Computed values

Within BEEF-vdW, rhombohedral SrPdNiZn (R3m, No. 160) is found to have a density of states within about 0.2 eV of the Fermi energy of 0.671 states/eV per atom and a Fermi velocity averaged over the Fermi surface of 4.160 10⁵ m/s.
tetragonal TaCu3Zn2 (P4/mmm, No. 123) was studied in WC, where its density of states within about 0.2 eV of the Fermi energy equals 0.408 states/eV per atom.
Within PBEsol, monoclinic GaAl3N3As (Pm, No. 6) (ε_[100] = +1.6%, uniaxial) is found to have a density of states within about 0.2 eV of the Fermi energy of 0.078 states/eV per atom, an E_strained − E_unstrained of 2.377 meV atom⁻¹ and a uniaxial stress σ (positive in tension) of 3.653 GPa.
tetragonal BaIrGe3 (I4mm, No. 107) was studied in MS-B86bl, where its density of states within about 0.2 eV of the Fermi energy equals 0.354 states/eV per atom.